Calculations on the Zn_{In}–Ti_{In} pair in bixbyite indium oxide (charge +1, spin 1/2, on the In site with 6 O at a mean 2.19 Å and the In site with 6 O at a mean 2.19 Å, about C1 symmetry, nucleus: In with 6 O at 2.12 to 2.26 Å, 2.26 Å from the atom with the most spin) with HSE06 (remark: a lower, rearranged state exists; the isotropic part lacks core polarization) yield a smallest-magnitude principal component of the indium-115 hyperfine interaction of -53.8 MHz, a principal ¹¹⁵In hyperfine coupling constant of intermediate magnitude of -55.9 MHz and an A(¹¹⁵In) principal value (largest in magnitude) of -61.6 MHz.
With HSE06, we obtain for W on In's site next to interstitial F in InGaZnO4 (P2/m) (Ga and Zn ordered in rows, charge +1, spin 1/2, on the In site with 6 O at a mean 2.19 Å, about Cs symmetry, nucleus: In with 6 O at 2.14 to 2.24 Å, 3.31 Å from the atom with the most spin, mean of 2 alike) (remark: sensitive to the k-mesh; the isotropic part lacks core polarization) a smallest-magnitude principal component of the indium-115 hyperfine interaction of 508 MHz, a principal ¹¹⁵In hyperfine coupling constant of intermediate magnitude of 510 MHz and an A(¹¹⁵In) principal value (largest in magnitude) of 527 MHz.
With HSE06, we obtain for Si on In's site next to a vacancy of In in zinc-blende InP (F-43m) (charge -1, spin 1/2, about C1 symmetry, nucleus: In with 4 P at 2.55 to 2.57 Å, 2.56 Å from the atom with the most spin) (remark: the isotropic part lacks core polarization) a smallest-magnitude principal component of the indium-115 hyperfine interaction of -90.1 MHz, a principal ¹¹⁵In hyperfine coupling constant of intermediate magnitude of -92.7 MHz and an A(¹¹⁵In) principal value (largest in magnitude) of -98.0 MHz.